DFT results

When Pt2SSe (P-4m2, No. 115) is calculated with PET-OMAD-S (machine-learned potential), the shear modulus (Hill average) is 23.53 GPa, the Young's modulus (Hill average) is 66.09 GPa, the elastic constant C11 is 160.5 GPa, the elastic constant C12 is 49.47 GPa, the elastic constant C13 is 110.1 GPa and the elastic constant C33 is 262.8 GPa.

When Ti3Co (Immm) (+3% shear strain between [100] and [001]) is calculated with DFT (r2SCAN), the density of states within about 0.2 eV of the Fermi level is 1.089 states/eV per atom, the mean Fermi velocity is 2.551 10⁵ m/s, the energy relative to the unstrained cell is 2.802 meV/atom and the shear stress is 2.019 GPa.

We ran DFT (LDA) on Ti2ZnSi (P4/mmm) and found that its formation energy is -0.46 eV per atom.

We ran hybrid DFT (HSE06) on CaCuGe2Mn (I-4m2, No. 119) and found that its density of states within about 0.2 eV of the Fermi level is 0.210 states/eV per atom, its spin polarisation near the Fermi level is 17.31 % and its largest spin moment on one atom is 4.196 μB.

We ran PET-OMat-S (machine-learned potential) on RbSbZn (P-6m2, No. 187) and found that its lowest optical phonon at the zone centre (negative if imaginary) is 57.54 cm⁻¹, its mean lattice thermal conductivity at 300 K is 1.954 W/(m K), its lattice thermal conductivity across the c axis at 300 K is 2.512 W/(m K), its lattice thermal conductivity along the c axis at 300 K is 0.837 W/(m K) and its mean lattice thermal conductivity at 300 K with a single isotope of each element is 1.990 W/(m K).

When ScGa2Cu3O6 (C2/m) is calculated with DFT-PBEsol (remark: doubtful: it relaxed to a cell whose proportions differ from the given one's by over 8%), the volume is 11.5 Å³ per atom.

We ran DFT (LDA) on Al3CuGe2Mg3 (P-62m, No. 189) and found that its computed band gap is 0.00 eV.

When CaLaCd2 (Fm-3m) is calculated with WC, the volume is 27.9 Å³ per atom.